Calculated properties

formula  symmetry  case  functional  result  lab value
MgSiO3  R3c  -  MACE-MPA-0 (machine-learned potential)  bulk modulus K 216 GPa  MgSiO3 (perovskite, Pnma): bulk modulus 264 GPa (298 K, adiabatic, Brillouin scattering)
rhombohedral InYN2  #166  on the lattice of ScInN2  PBE  average nearest-neighbor distance ⟨dNN⟩ 2.304 angstrom; mean Y-site bond distance (CN = 6) 2.315 angstrom  -
Ge3Sn3N8  P-6  -  PBEsol  calculated minimum vertical band gap 0.644 eV  -
Mg3ZnO4  Pm-3m  +0.8% biaxial strain in the (001) plane  PET-MAD-S 1.6 (machine-learned potential)  strain energy per atom 1.160 meV atom⁻¹; ⟨σ∥⟩ (tension positive) 2.409 GPa  -